formula; space group; theory; result
GdPt2Si; Pnma; PBE; "density 13.26 g/cm³; energy above competing phases -16 meV/atom; cohesive energy 5.96 eV/atom; states at Fermi level 0.42 per eV per atom"
Al2SiS; I-42d; r2SCAN; "density 2.19 g/cm³; energy above competing phases 77 meV/atom; cohesive energy 4.14 eV/atom"